[r²SCAN] CoTbSi [P4/nmm]: θ_CW without 4f moments = -130 K